First-principles data

PBEsol ΔSCF on r2SCAN geometries run on InGaZnO4 (space group P2/m, No. 10), interstitial O next to interstitial O, Ga and Zn ordered in rows, charge -2, on the O site with 2 Ga at 1.89 to 1.90 Å and 2 Zn at 1.99 to 2.34 Å, atom: Ga with 6 O at 1.85 to 2.25 Å, 1.9 Å from the defect (remark: such values missed their lab check, which had only other elements) finished: Ga 2p XPS chemical shift relative to the defect-free host = -1.32 eV